Simulation summary

At the MS-PBEl level, VWS3Se (P3m1) (at 6 GPa) shows a net moment of 0.15 μB/atom.

At the DFT-LDA level, intermetallic FeW₃ (#225) shows a net moment of 0.45 μB/atom.

According to AM05, intermetallic Co₃Au₇ (#12) has a net moment of 0.54 μB/atom.

According to HSE06 hybrid DFT, intermetallic Pt₃Mn₄ (#146) (remark: not the ground state) has a net moment of 2.59 μB/atom.

According to BLYP, intermetallic Fe₇Ga (#139) has a net moment of 1.87 μB/atom.

According to PBEsol+D3(BJ)+U, intermetallic EuHg (#166) has a net moment of 3.70 μB/atom.

At the GGA-PBEsol level, Nb4Mn4Ru4Al3Ga (P-43m) shows a net moment of 0.23 μB/atom.

At the mBEEF level, intermetallic Ir₅Co₇ (#156) (remark: not the ground state) shows a net moment of 1.22 μB/atom.

According to MVS, intermetallic Nd₃FeSn (#221) (remark: doubtful) has a net moment of 1.93 μB/atom.

According to PBEsol+SOC, intermetallic Co₃Pt₂ (#164) (ε_biax = +1.5% in the (0001) plane, all other strains zero) has a net moment of 1.09 μB/atom.

According to revTPSS, the rubidium rhodium oxide Rb₃RhO₄ (#139) (-3% [100] uniaxial strain) has a net moment of 0.25 μB/atom.

According to GGA-PBEsol, CrOF₂ (#15) has a net moment of 0.50 μB/atom.

According to r2SCAN meta-GGA, CrMoSi₃C₅ (#160) has a net moment of 0.21 μB/atom.

According to HSE06 hybrid DFT, ZrFe2Sb (P63/mmc) (remark: not the ground state) has a net moment of 1.16 μB/atom.

According to vdW-DF-C09, H₂MnO₂ (#12) (ε_biax = -2% in the (001) plane) has a net moment of 0.00 μB/atom.

According to r2SCAN meta-GGA, ScNiO3 (R-3c) has a net moment of 0.20 μB/atom.

At the GGA-PBEsol level, Ti4FeCu3 (P4/mmm) shows a net moment of 0.19 μB/atom.

At the r2SCAN+rVV10 level, Fe2Pd3Ni3 (Pmmm) shows a net moment of 1.25 μB/atom.

According to GGA-PBEsol, Y5Mo2O12 (C2/m) (+3% uniaxial strain along [100]) has a net moment of 0.05 μB/atom.

According to GGA-PBEsol, intermetallic TiTaCo₄Ni₂ (#25) (at the lattice parameters of TiTaCo₄Pt₂) has a net moment of 0.32 μB/atom.

According to r2SCAN meta-GGA, SbTiO₃ (#160) has a net moment of 0.20 μB/atom.

According to r2SCAN meta-GGA, HfZrIr₂Co₂In₂ (#115) has a net moment of 0.26 μB/atom.

According to vdW-DF2, VAu2 (Cmcm) (+3.6% biaxial strain in the (010) plane, other dimensions held) has a net moment of 0.00 μB/atom.

At the HSE06 hybrid DFT level, AmOCl (P4/nmm) (+2.25% uniaxial strain along [110], other dimensions held) shows a net moment of 2.00 μB/atom.

At the GGA-PBEsol level, CoAgNi5 (R3m) (on the lattice of CoAgCu5) shows a net moment of 0.68 μB/atom.

At the r2SCAN meta-GGA level, intermetallic MoFeIr₂ (#47) (at the lattice parameters of CrFeIr₂) shows a net moment of 0.70 μB/atom.

At the PBEsol+SOC level, C14H12CoN2O10 (P-1) shows a net moment of 0.03 μB/atom.

At the HISS level, the cesium praseodymium sulfide CsPrS₂ (#166) (at a pressure of 1 GPa) shows a net moment of 0.50 μB/atom.

According to r2SCAN meta-GGA, VIn3O6 (R3) (spins ferromagnetic) has a net moment of 0.20 μB/atom.

At the MS-PBEl level, Nb3TaCo4 (P4/mmm) shows a net moment of 0.92 μB/atom.

At the DFT-LDA level, FeRh2Al (P4/mmm) (spins up-up-down) shows a net moment of 0.36 μB/atom.

At the PBEsol+SOC level, the lithium samarium sulfide LiSmS₂ (#166) shows a net moment of 1.24 μB/atom.